Simulation summary

VMo<sub>3</sub>Se<sub>8</sub> [P-6m2] by r2SCAN+rVV10 -> lattice vibrational free energy at 50 K 37 meV per atom, lattice vibrational free energy at 100 K 34 meV per atom, lattice vibrational free energy at 200 K 19 meV per atom, lattice vibrational free energy at 298 K -7 meV per atom, lattice vibrational free energy at 600 K -127 meV per atom, lattice vibrational free energy at 1000 K -345 meV per atom
BaSrMnO4 [I4mm] by r2SCAN+U -> lattice vibrational free energy at 50 K 54 meV per atom, lattice vibrational free energy at 100 K 53 meV per atom, lattice vibrational free energy at 200 K 42 meV per atom, lattice vibrational free energy at 298 K 23 meV per atom, lattice vibrational free energy at 600 K -74 meV per atom, lattice vibrational free energy at 1000 K -259 meV per atom